DFT results

We ran r2SCAN on BeLa2Sb2S in P-6m2 and found that its atomic volume is 34.9 Å^3/atom.